Compound	Symmetry	Case	Functional	Result
monoclinic Pt3Ni5GeSi7	Pm, No. 6	-	DFT-PBE	ΔE_f -0.5 eV atom⁻¹
tetragonal SnTiO4	I-4m2, No. 119	(100) surface plane, 5.7 Å slab	DFT (LDA)	γ_surf 0.9 J/m²
Pd	-	(10-10) film, about 9 Å thick, with Ru for the outermost Pd	DFT (LDA)	work function 5.6 eV
tetragonal CuBa2HgO4	P4/mmm, No. 123	substitutional Ag impurity at the Cu site, substituted fraction x = 1/4	DFT-PBE	density of electronic states g(E) within roughly 0.4 eV on either side of the Fermi level 0.088 states/eV per atom